1. SrFeCoP2 in I-4m2: r²SCAN (remark: without LO-TO splitting) highest phonon wavenumber at q = 0 (without LO–TO splitting) 414 cm⁻¹
2. Sc3NiIn2 in #123: PET-OMat-S (machine-learned potential) (remark: without LO-TO splitting) highest phonon wavenumber at q = 0 (without LO–TO splitting) 255 cm⁻¹